First-principles data

At the DFT (r2SCAN) level, Hg-site Al (Al_Hg) in HgGa₂S₂Se₂ [No. 1] (substitution level 1/5) shows a lattice constant a of 5.669 Å, a lattice constant b of 5.705 Å, a lattice constant c of 6.596 Å, a mean distance from the doped site to its 4 nearest neighbours of 2.371 Å and a change in volume per atom of -0.184 %.

According to DFT (r2SCAN), Ti substituting for Hf (next to 10 Hf and 2 Si) in Hf8Si [I4/mmm] (1 in 24) has a lattice constant a of 9.352 Å, a lattice constant c of 4.266 Å, a mean distance from the doped site to its 12 nearest neighbours of 3.054 Å and a change in volume per atom of -0.835 %.

At the DFT (r2SCAN) level, Sc-site W (W_Sc) in B2 ScCo (substitution level 1/16) shows a lattice constant a of 3.129 Å, a mean distance from the doped site to its 8 nearest neighbours of 2.572 Å and a change in volume per atom of -0.266 %.

According to hybrid DFT (HSE06), Al substituting for Ga in AuGaS2 [Cc] (1 in 8) has a lattice constant a of 8.618 Å, a lattice constant b of 8.734 Å, a lattice constant c of 6.357 Å, a mean distance from the doped site to its 4 nearest neighbours of 2.286 Å and a change in volume per atom of -0.145 %.

At the DFT (r2SCAN) level, InAl₄As₃Sb₂ [No. 8] shows a lattice constant a of 13.89 Å, a lattice constant b of 4.219 Å and a lattice constant c of 10.31 Å.

At the DFT (r2SCAN) level, Sb-site Sn (Sn_Sb) in Hf₅GaSb₃ [No. 193] (substitution level 1/12) shows a lattice constant a of 8.582 Å, a lattice constant c of 5.765 Å, a mean distance from the doped site to its 13 nearest neighbours of 3.171 Å and a change in volume per atom of 0.078 %.

At the DFT (r2SCAN) level, RbHgF₂Br [No. 11] shows a lattice constant a of 6.619 Å, a lattice constant b of 4.774 Å, a lattice constant c of 8.218 Å, a density of 5.199 g/cm³, a mean distance to the nearest neighbour of 2.343 Å and a β of the conventional cell of 96.55 °.

At the DFT (r2SCAN) level, S-site P (P_S) (site 5 of 5) in Cd₆S₅Se [No. 1] (substitution level 1/10) shows a lattice constant a of 4.176 Å, a lattice constant b of 6.813 Å, a lattice constant c of 11.18 Å, a mean distance from the doped site to its 4 nearest neighbours of 2.529 Å and a change in volume per atom of 0.132 %.

At the r2SCAN+D3(BJ) level, In3Ga5Se5S3 [P3m1] shows a lattice constant a of 3.791 Å and a lattice constant c of 32.36 Å.

At the DFT (r2SCAN) level, Sr2Cu4SnGe3 [P-4m2] shows a lattice constant a of 4.288 Å and a lattice constant c of 10.47 Å.

At the rVV10 level, Hf substituting for Sb in tetradymite-type Sb2SeTe2 [R-3m] (1 in 14) shows a lattice constant a of 4.321 Å, a lattice constant c of 29.94 Å, a mean distance from the doped site to its 6 nearest neighbours of 2.848 Å and a change in volume per atom of 0.310 %.

According to DFT (r2SCAN), Cd substituting for Cr in Cu2Cr3TaS8 [R-3m] (1 in 6) (remark: not the ground state) has a lattice constant a of 7.133 Å, a lattice constant c of 17.16 Å, a mean distance from the doped site to its 6 nearest neighbours of 2.625 Å and a change in volume per atom of 2.668 %.

According to DFT (PBEsol), a (101) slab of Fe₃Pt₂Pd (thickness ≈ 10 Å, indexed as {301} in the underlying tetragonal cell) has a lattice constant a of 2.684 Å, a lattice constant b of 11.44 Å, a mean distance to the nearest neighbour of 2.559 Å and a height between the outermost atoms of 9.379 Å.

At the DFT (r2SCAN) level, Si-site As (As_Si) in Ba₂Pt₅Si [No. 107] (substitution level 1/4) shows a lattice constant a of 5.862 Å, a lattice constant c of 10.66 Å, a mean distance from the doped site to its 5 nearest neighbours of 2.439 Å and a change in volume per atom of 0.572 %.

According to DFT (r2SCAN), Cd₃HgSe₃Te [No. 156] has a lattice constant a of 4.421 Å and a lattice constant c of 14.42 Å.

According to DFT (r2SCAN), Ge-site Br (Br_Ge) in cubic Mg₂Ge (substitution level 1/16) has a lattice constant a of 6.400 Å, a mean distance from the doped site to its 8 nearest neighbours of 3.026 Å and a change in volume per atom of 1.585 %.